hexagonal Zr5Ge3 (space group P6_3/mcm), Ta_Zr (15-fold site), dopant: Ta, 10% by HSE06 => average DOS within approximately ±0.4 eV of the Fermi level 0.447 states/eV per atom